Simulation summary

With SevenNet-l3i5 (machine-learned potential), we obtain for a neutral Te vacancy (VTe) (6-fold site) in TeAs$_2$ (space group P-3m1) (63-atom supercell, Te-rich conditions) (remark: doubtful: it includes the strain energy of another functional's geometry) a defect formation energy of 0.55 eV.
Calculations on a neutral S vacancy (VS) (site 1 of 3) in Zn$_6$S$_5$Se (space group C222) (24-site supercell, all Δμ = 0 relative to the elemental phases) with DFT-HSE06 yield a defect formation energy of 4.00 eV.
With PET-OMAD-S (machine-learned potential), we obtain for a neutral Nb-on-Ta antisite defect (NbTa) (site 2 of 3) in Ta$_5$NbMo$_6$ (space group Immm) (24-site supercell, all Δμ = 0 relative to the elemental phases) a defect formation energy of 0.12 eV.
With PET-MAD-S 1.6 (machine-learned potential), we obtain for a neutral Cd-on-Pb antisite (site 3 of 4) in Pb4Cd3S7 (space group Cm) (42-atom cell, from the pure elements) a defect formation energy of -0.01 eV.